First-principles data

Crystal & System & Method & Remark & Result \\
\hline
amorphous Si2N2O with 1.7 NH2, 3.4 OH and 3.4 NH per nm² & reaction O-H* + SiHCl3 → O-SiHCl2* + HCl, 1.18 nm² cell, gas at 10 Pa & transition-state theory on optB88-vdW//r²SCAN+rVV10 & not checked against measurements; its edge-sharing tetrahedra may be unusually reactive; one patch of a glass that a learned potential made; the adsorbed by-product has given its proton to another atom; the slab has a lower form & activation energy from the local Arrhenius slope for gaseous product desorption at 250 °C 0.64 eV; common logarithm of k$_{des}$ in s⁻¹ for the volatile product at 250 °C 9.9 \\
non-crystalline HfO$_{2}$ with 6.7 surface OH groups per square nanometer & reaction O-H* + HfI4 → O-HfI3* + HI at a full inhibitor layer of bis(dimethylamino)dimethylsilane (bound by SiMe2(NMe2)2 + H* → SiC4H12N* + C2H7N; 1.7 per nm²), 1.19 nm² cell, gas at 10 Pa & transition-state theory on rev-vdW-DF2//r²SCAN+rVV10 & not checked against measurements; includes a rearrangement of the surface; one patch of a glass that a learned potential made; other bonds change too; with estimated vibrations & activation energy from the local Arrhenius slope for gaseous product desorption at 250 °C 0.37 eV; common logarithm of k$_{des}$ in s⁻¹ for the volatile product at 250 °C 11.9 \\
non-crystalline SiO$_{2}$ with 4.1 surface OH groups per square nanometer & reaction O-H* + Zr(NMe2)4 → O-Zr(NMe2)3* + HNMe2 (Zr(NMe2)4 = tetrakis(dimethylamido)zirconium) at a full inhibitor layer of acetic acid (bound by AcOH + OH* → C2H3O2* + H2O; 3.4 per nm²), less one molecule per cell,, 1.45 nm² cell, gas at 10 Pa & transition-state theory on rev-vdW-DF2//r²SCAN+rVV10 & not checked against measurements; one patch of a glass that a learned potential made; the slab has a lower form; with estimated vibrations & activation energy from the local Arrhenius slope for gaseous product desorption at 250 °C 0.63 eV; common logarithm of k$_{des}$ in s⁻¹ for the volatile product at 250 °C 11.3 \\
non-crystalline TiO$_{2}$ with 4.1 surface OH groups per square nanometer & reaction O-H* + Hf(NMe2)4 → O-Hf(NMe2)3* + HNMe2 (Hf(NMe2)4 = tetrakis(dimethylamido)hafnium) at a full inhibitor layer of 3-hexyne (bound by hexyne + H* → C6H11*; 2.7 per nm²), less one molecule per cell,, 1.46 nm² cell, gas at 10 Pa & transition-state theory on optB88-vdW//r²SCAN+rVV10 & not checked against measurements; one patch of a glass that a learned potential made; the separated products may be too high; with estimated vibrations & activation energy from the local Arrhenius slope for gaseous product desorption at 250 °C 0.66 eV; common logarithm of k$_{des}$ in s⁻¹ for the volatile product at 250 °C 11.6 \\
Cu$_{2}$O(100) surface bearing 5.6 bridging OH groups per nm², representing the native oxide of copper & reaction OH* + EtOH → OEt* + H2O (EtOH = ethanol), 1.43 nm² cell, gas at 10 Pa & transition-state theory on r²SCAN+rVV10 & not checked against measurements & activation energy from the local Arrhenius slope for gaseous product desorption at 250 °C 0.42 eV; base-10 logarithm of the Arrhenius A factor for release of the gaseous product from the surface, in s⁻¹, at 250 °C 15.7; common logarithm of k$_{des}$ in s⁻¹ for the volatile product at 250 °C 11.7 \\
hydroxylated m-ZrO$_{2}$($\bar{1}$11) surface (4.5 bridging OH/nm²) & reaction O-H* + MoO2Br2 → O-MoO2Br* + HBr, 1.33 nm² cell, gas at 10 Pa & transition-state theory on r²SCAN+rVV10 & not checked against measurements; with estimated vibrations & activation energy from the local Arrhenius slope for gaseous product desorption at 250 °C 0.41 eV; base-10 logarithm of the Arrhenius A factor for release of the gaseous product from the surface, in s⁻¹, at 250 °C 16.6; common logarithm of k$_{des}$ in s⁻¹ for the volatile product at 250 °C 12.6 \\
non-crystalline Ta$_{2}$O$_{5}$ with 4.7 surface OH groups per square nanometer & reaction [C2H5O]* + MoO2Cl2 → Cl* + [C2H5O]MoO2Cl at a full inhibitor layer of ethanol (bound by EtOH + OH* → C2H5O* + H2O; 4.7 per nm²), less one molecule per cell,, 1.27 nm² cell, gas at 10 Pa & transition-state theory on optB88-vdW//r²SCAN+rVV10 & not checked against measurements; in the adsorbed product the ligand only bridges to the surface; one patch of a glass that a learned potential made; the slab has a lower form; with estimated vibrations & activation energy from the local Arrhenius slope for gaseous product desorption at 400 °C 1.00 eV; common logarithm of k$_{des}$ in s⁻¹ for the volatile product at 400 °C 12.6 \\
AlN(0001) with three NH$_{2}$ and one NH$_{3}$ per four surface Al atoms & reaction Ru(tmm)(CO)3 → Ru(tmm)(CO)2* + CO (Ru(tmm)(CO)3 = tricarbonyl(trimethylenemethane)ruthenium), 1.00 nm² cell, gas at 10 Pa & transition-state theory on optB88-vdW//r²SCAN+rVV10 & not checked against measurements; the polar slab has an unscreened field & activation energy from the local Arrhenius slope for gaseous product desorption at 250 °C 0.14 eV; common logarithm of k$_{des}$ in s⁻¹ for the volatile product at 250 °C 12.2 \\
clean ruthenium (0001) surface & reaction [C4H10O3P]H* + Hf(NMe2)4 → [C4H10O3P]Hf(NMe2)3* + HNMe2 (Hf(NMe2)4 = tetrakis(dimethylamido)hafnium) at a full inhibitor layer of butylphosphonic acid (bound by BuPO3H2 → PC4H10O3* + ½ H2; 5.7 per nm²), less one molecule per cell,, 1.57 nm² cell, gas at 10 Pa & transition-state theory on optB88-vdW//r²SCAN+rVV10 & not checked against measurements; a chelated product may be lower; a product has no bond to the surface, and might desorb; the reference layer relaxed to a lower form; the separated products may be too high; with estimated vibrations & activation energy from the local Arrhenius slope for gaseous product desorption at 250 °C 1.00 eV; common logarithm of k$_{des}$ in s⁻¹ for the volatile product at 250 °C 8.4 \\
non-crystalline Al$_{2}$O$_{3}$ with 7.2 surface OH groups per square nanometer & reaction [C4H12NSi]* + Mo(MeCp)(CO)2(NO) → [C4H12NSi]Mo(MeCp)(CO)(NO)* + CO (Mo(MeCp)(CO)2(NO) = dicarbonyl(methylcyclopentadienyl)(nitrosyl)molybdenum) at a full inhibitor layer of bis(dimethylamino)dimethylsilane (bound by SiMe2(NMe2)2 + H* → SiC4H12N* + C2H7N; 1.8 per nm²), 1.11 nm² cell, gas at 10 Pa & transition-state theory on r²SCAN+rVV10 & not checked against measurements; one patch of a glass that a learned potential made; the slab has a lower form; with estimated vibrations & activation energy from the local Arrhenius slope for gaseous product desorption at 250 °C 0.10 eV; base-10 logarithm of the Arrhenius A factor for release of the gaseous product from the surface, in s⁻¹, at 250 °C 13.8; common logarithm of k$_{des}$ in s⁻¹ for the volatile product at 250 °C 12.8 \\
a-WO$_{3}$ with 4.1 OH/nm² (W native oxide model) & reaction O-H* + Ru(EtCp)2 → O-Ru(EtCp)* + EtCpH (Ru(EtCp)2 = bis(ethylcyclopentadienyl)ruthenium) at a full inhibitor layer of butylphosphonic acid (bound by BuPO3H2 + OH* → PC4H10O3* + H2O; 1.4 per nm²), less one molecule per cell,, 1.46 nm² cell, gas at 10 Pa & transition-state theory on optB88-vdW//r²SCAN+rVV10 & not checked against measurements; one patch of a glass that a learned potential made; the separated products may be too high; with estimated vibrations & activation energy from the local Arrhenius slope for gaseous product desorption at 250 °C 0.91 eV; common logarithm of k$_{des}$ in s⁻¹ for the volatile product at 250 °C 10.8 \\
bare Cu(111) & reaction C6H4N3* + H2O → benzotriazole + OH* at a full inhibitor layer of benzotriazole (bound by benzotriazole → C6H4N3* + ½ H2; 4.7 per nm²), 1.48 nm² cell, gas at 10 Pa & transition-state theory on rev-vdW-DF2//r²SCAN+rVV10 & r2SCAN+rVV10 missed its lab check on layers' densities and losses; other bonds change too & activation energy from the local Arrhenius slope for gaseous product desorption at 250 °C 0.99 eV; common logarithm of k$_{des}$ in s⁻¹ for the volatile product at 250 °C 9.3 \\